GGA-PBEsol predicts that W₂Ni₅Fe (I4/mmm) (remark: doubtful: the cell and its end members may not have kept one structure) has an energy of mixing from Fe3W and Ni3W in the Pm-3m structure of -65.81 meV/atom.